formula; system; functional; remark; solute segregation energy, referenced to a substitutional site in bulk NiSi2 (negative values favour segregation) [eV]
B substituting for Si at the coincidence interface of Si-terminated NiSi2(111) with Ti-terminated TiN(111); substituting for Si 2.6 Å from the interface plane, one solute atom per 0.88 nm², matched at 7:12 surface cells, rotated by 10.9°, TiN strained by -2.8% and -2.8%; r2SCAN; "not checked against measurements; an idealized interface, with no sites tried inside the TiN"; 0.22